crystal & space group & theory & theoretical bandgap energy [eV] \\
\hline
HfMoSe3Te & Pm & HSE03 & 0.00 \\